Computed values

Within r2SCAN, full-Heusler FeCo2Sn is found to have a density of 9.169 g/cm³, a mean distance to the nearest neighbour of 2.581 Å, a lattice constant a of 5.961 Å and a mean distance from the Sn site to its 8 nearest neighbours of 2.581 Å.
ScPdAg [P63/mmc, #194] was studied in SCAN, where its theoretical band gap equals 0.00 eV.
LiSrP [P-6m2, #187] was studied in GAM (remark: doubtful), where its mean electronic relative permittivity equals 9.406 and its long-wavelength refractive index (mean over directions) equals 3.067.
Within r2SCAN+D3(BJ), LiBaAs [P63/mmc, #194] is found to have a theoretical smallest direct gap of 1.248 eV.
Within MACE-MPA-0 (machine-learned potential), Mg2Zn3S4Te [R3m, #160] is found to have a volume of 23.3 Å³ per atom.
Within HSE06, AgMnInS3 [P1, #1] is found to have a theoretical band gap of 1.73 eV.
BaSr2ZnSi2O8 [P-3m1, #164] was studied in PBEsol, where its bulk modulus equals 111 GPa.
CsCaIrH6 [F-43m, #216] was studied in PBEsol, where its mean electron effective mass equals 0.98 electron masses.
Within PBEsol, NbW2 [C2/m, #12] is found to have a volume of 16.2 Å³ per atom.
TiMo2Co [Imm2, #44] was studied in r2SCAN, where its lowest optical phonon at the zone centre (negative if imaginary) equals 164.8 cm⁻¹.
anti-ThCr2Si2-type Gd2BiO2 (+1% axial strain in the [001] direction) was studied in r2SCAN (remark: without LO-TO splitting), where its highest zone-center phonon frequency equals 509 cm⁻¹.
AgZn2AlSe4 [I-42m] was studied in r2SCAN, where its long-wavelength refractive index (mean over directions) equals 2.519.
ScInS3 [P21/m, #11] (+1.5% axial strain in the [010] direction) was studied in LDA, where its energy relative to the unstrained cell equals 1.273 meV/atom and its uniaxial stress, positive in tension equals 1.145 GPa.
hexagonal Al4SiC4 ((0001) in-plane biaxial strain of -0.75%) was studied in HSE06, where its lattice constant a equals 3.246 Å, its lattice constant c equals 21.71 Å, its density equals 3.085 g/cm³, its mean distance to the nearest neighbour equals 1.930 Å, its shortest distance from C to its first shell of neighbours equals 1.860 Å and its longest distance from C to its first shell of neighbours equals 2.132 Å. Measurements on unstrained Al4SiC4 (hexagonal, P63mc) find a density of 3.03 g/cm³. Measurements on unstrained Al4SiC4 (hexagonal, P63mc) find a = 3.281, c = 21.67 Å (XRD).
InGa3AlP5 [Cm] was studied in LDA, where its formation energy equals -0.42 eV per atom.
Cs2TiSe3 [Cmcm] (+1% biaxial strain in the (010) plane) was studied in HSE06, where its theoretical smallest direct gap equals 1.946 eV, its energy relative to the unstrained cell equals 0.875 meV/atom and its mean in-plane stress, positive in tension equals 0.389 GPa.